EAM (force field) gives trigonal Fe-Co-Pd compound Fe₂Co₉Pd (P3m1) a volume per atom of 12 Å^3/atom.
MS0 gives orthorhombic zirconium palladium silicide ZrPdSi (Pnma) an E_f of -1.0 eV atom⁻¹.
DFT-HSE06 gives tetragonal Sr-Ca-Cu compound Sr₄CaCu (P4/mmm) a theoretical band gap of 0.0 eV.
DFT-HSE06 predicts that cubic W-Pb compound W₃Pb (Pm3̄n) has a volume per atom of 17 Å^3/atom.
GAM predicts that Ca2YFe3O8 (P4/mmm) has a net spin moment of 1.0 μB/atom.
DFT-HSE06 predicts that K4CuP2 (R-3m) has a max. atomic spin moment m_s of 0.187 μB.
SCAN+rVV10 gives orthorhombic ordered Mg₀.₂₅Cd₀.₂₅Hg₀.₅S (Pmm2) a theoretical band gap of 0.9 eV.
PET-OMat-S (machine-learned potential) predicts that orthorhombic Ni-Cu compound NiCu₂ (Cmmm) has an E_f of 0.0 eV atom⁻¹.
DFT-r2SCAN predicts that trigonal Ag-Au-Sn compound Ag₂AuSn (P3m1) (remark: doubtful) has an average band velocity magnitude at E_F of 11.12 10⁵ m/s.
r2SCAN+D3(BJ) predicts that trigonal magnesium scandium arsenide Mg₂ScAs₂ (P3̄m1) (-1% biaxial strain in the (10-10) plane) has a DOS within ~0.2 eV of E_F of 0.434 states/eV per atom, a strain energy of 1.577 meV/atom and an average of the two in-plane principal stresses (tension taken as positive) of -1.298 GPa.
HSEsol predicts that monoclinic Ba₃Cu₆SiGe₂ (C2/m) (C2/m order with 56% unlike pairs) has a DOS within ~0.4 eV of E_F of 0.328 states/eV per atom.
MACE-MPA-0 (machine-learned potential) predicts that orthorhombic Cr-Ru-Rh-Zn compound Cr₂Ru₃Rh₃Zn₄ (Pmmm) has an E_f of -0.1 eV atom⁻¹.
DD-RSH-CAM predicts that tetragonal rubidium magnesium hydride Rb₂MgH₄ (I4/mmm) has a theoretical E_g^dir of 6.124 eV.
DFT-r2SCAN gives InGaAl3Sb5 (Cm) (+1.6% biaxial strain in the (001) plane) a volume per atom of 31 Å^3/atom.
DFT-PBEsol gives tetragonal ordered Hf₃Zr₀.₅Ti₀.₅As (P4/mmm) (remark: doubtful: the cell is unstable against strain in DFT) an elastic stiffness c11 of 208.0 GPa, an elastic stiffness c12 of 52.59 GPa, an elastic stiffness c13 of 58.94 GPa, an elastic stiffness c33 of 159.1 GPa and an elastic stiffness c44 of -30.14 GPa.
DFT-PBEsol predicts that orthorhombic Mo-Co-Rh compound Mo₂Co₅Rh (Amm2) has a unit-cell edge length a of 4.083 Å, a lattice constant b of 5.150 Å, a lattice constant c of 8.828 Å, a calculated density of 10.55 g/cm^3 and an average nearest-neighbour interatomic distance of 2.486 Å.